{"formula": "C11b MoSi2 (001) surface", "case": "11.7 Å film", "xc": "rVV10", "computed band gap Eg [eV]": 0.00}
{"formula": "AlB2-type TiB2", "sg": "P6/mmm", "case": "Mo substituting for Ti, 1 in 8", "xc": "DFT (r2SCAN)", "DOS near EF (about ±0.4 eV) [states/eV per atom]": 0.207}